DFT results

We ran r²SCAN on Fe migration by the vacancy mechanism in TiTaN2 [I41/amd] (an ordered alloy, on N's site, paired with a vacancy of N) and found that its QTAIM (Bader) net atomic charge of Fe at the saddle point is -1.11 e, its transition-state iron magnetic moment is 0 μ_B, its transition-state relaxation volume is 12.4 Å³, its shortest Fe-N interatomic distance at the saddle point is 1.83 Å, its shortest Fe-Ti interatomic distance at the saddle point is 2.16 Å and its shortest Fe-Ta interatomic distance at the saddle point is 2.24 Å.